{"formula": "strontium rhodium antimonide (SrRhSb)", "sg": "P63/mmc, hexagonal", "xc": "HSE", "remark": "doubtful: it includes the strain energy of another functional's geometry", "heat of formation [eV atom⁻¹]": -0.79}